First-principles data

a (100) superlattice of rutile TiO2 and HfO2, 2 and 1 cation planes in turn, stress-free, space group Pnn2, the ideal rutile cell's axes by DFT (PBEsol) (remark: not checked against measurements; the rutile cell can't hold a distortion that may lower it; undoped rutile TiO2 comes out much too soft) => average polar shift of Ti in the a direction 0.000 Å, average polar displacement of Ti along b 0.000 Å, mean polar off-centring of titanium along the c axis 0.178 Å